{"formula": "surface-hydroxylated m-ZrO2(-111) (4.5 OH_br/nm²)", "case": "surface Zr atom (bonded to 7 O, and to O of the adsorbate; 1.7 Å below the adsorbate-free surface's top heavy atom) beside adsorbed atomic O, areal coverage of 0.75 per square nanometer", "xc": "HSE06 ΔSCF on r2SCAN+rVV10 geometries", "remark": "its lab check passed, but had no case like this; its calibration, in a metal, may not carry over; a bond of the surface opens; less sure for a transition metal in a compound", "EB(Zr 3d5/2) (adsorbate-free surface E_vac = 0, calibrated to one experimental line) [eV]": 186.32}